{"compound": "Pnma Pt2Ge3(100) on P63/mmc Ru(0001)", "method": "r²SCAN+rVV10", "interfacial work of separation [J/m^2]": 3.57, "shortest nearest-neighbour distance across the interface [Å]": 2.48, "contact potential difference [eV]": -0.356}
{"compound": "monoclinic Ni₃Sn₄(001)/tetragonal PbTiO₃(100) stack", "method": "r²SCAN+rVV10", "remark": "this method failed a lab check: work of separation", "interfacial work of separation [J/m^2]": 1.21}
{"compound": "Ti₀.₈Ga₀.₂O₁.₉ on a 4H-SiC substrate", "method": "r²SCAN with hybrid band edges", "remark": "a learned potential made the glass", "hole barrier height [eV]": 1.94}
{"compound": "hexagonal AlN(101̄0) on top of tetragonal MgF₂(110)", "method": "r²SCAN+rVV10 with HSE06 band edges", "valence band discontinuity ΔE_v (positive if higher in AlN) [eV]": 4.15, "conduction band discontinuity ΔE_c (positive if higher in AlN) [eV]": 0.166}
{"compound": "AlNi in contact with HfO₂", "method": "r²SCAN", "remark": "a learned potential made the glass", "workfunction of the detached gate metal [eV]": 4.25, "unrelaxed W_sep [J/m^2]": 2.15}
{"compound": "tetragonal GeO₂(110) on top of cubic SrS(100), lattice match 2", "method": "r²SCAN+rVV10 with HSE06 band edges", "valence band discontinuity ΔE_v (positive if higher in GeO₂) [eV]": -2.80, "conduction band discontinuity ΔE_c (positive if higher in GeO₂) [eV]": -2.46}
{"compound": "monoclinic Ni₃Sn₄(001)/cubic AlAs(100) stack", "method": "r²SCAN+rVV10", "remark": "this method failed a lab check: work of separation", "interfacial work of separation [J/m^2]": 1.28}
{"compound": "trigonal CaZn₂As₂(0001) on top of orthorhombic KCuO₂(010), lattice match 3", "method": "r²SCAN+rVV10 with HSE06 band edges", "valence band discontinuity ΔE_v (positive if higher in CaZn₂As₂) [eV]": 0.434, "conduction band discontinuity ΔE_c (positive if higher in CaZn₂As₂) [eV]": -1.29}
{"compound": "cubic LaCd(100)/cubic TiN(100) stack", "method": "r²SCAN+rVV10", "interfacial work of separation [J/m^2]": 1.71, "shortest nearest-neighbour distance across the interface [Å]": 2.54, "contact potential difference [eV]": 0.224}
{"compound": "orthorhombic Cu₂GeTe₃(101)/tetragonal MnPd(110) stack", "method": "r²SCAN+rVV10", "interfacial work of separation [J/m^2]": 1.59, "shortest nearest-neighbour distance across the interface [Å]": 2.70, "contact potential difference [eV]": 0.293}
{"compound": "tetragonal CuInS₂(101)/orthorhombic YCuS₂(100) stack", "method": "r²SCAN+rVV10", "interfacial work of separation [J/m^2]": 0.895, "shortest nearest-neighbour distance across the interface [Å]": 2.47, "interfacial dipole [eV]": 0.399}
{"compound": "tetragonal Hf₃Te₂(001)/cubic HfC(100) stack", "method": "r²SCAN+rVV10", "interfacial work of separation [J/m^2]": 0.540, "shortest nearest-neighbour distance across the interface [Å]": 3.40, "contact potential difference [eV]": 0.0601}
{"compound": "rhombohedral Al₂O₃(011̄2) on top of orthorhombic YAlO₃(110)", "method": "r²SCAN+rVV10 with HSE06 band edges", "valence band discontinuity ΔE_v (positive if higher in Al₂O₃) [eV]": 0.599, "conduction band discontinuity ΔE_c (positive if higher in Al₂O₃) [eV]": 1.44}
{"compound": "P63/mmc Re(0001) on P42/nmc ZrO2(101)", "method": "r²SCAN+rVV10", "remark": "this method failed a lab check: work of separation", "interfacial work of separation [J/m^2]": 1.67}
{"compound": "orthorhombic PdGe(011)/hexagonal WC(101̄1) stack", "method": "r²SCAN+rVV10", "interfacial work of separation [J/m^2]": 2.89, "shortest nearest-neighbour distance across the interface [Å]": 2.11, "contact potential difference [eV]": 0.378}
{"compound": "Ru₃Tl in contact with ZrO₂", "method": "r²SCAN", "remark": "a learned potential made the glass; this method failed a lab check: effective work function on HfO₂", "effective work function (EWF) [eV]": 4.27}